RbHS (No. 63), +2% biaxial strain in (001), no Poisson relaxation by r2SCAN meta-GGA => average nearest-neighbor distance ⟨d_NN⟩ 2.016 Å, smallest first-neighbour distance of sulfur 1.347 Å, distance from S to its farthest first-shell neighbor 1.347 Å
Ni3Co2Cu (No. 164), at the lattice parameters of Ti3Co2Cu by r2SCAN meta-GGA => average nearest-neighbor distance ⟨d_NN⟩ 2.575 Å, mean radius of the first coordination shell around the nickel site 2.762 Å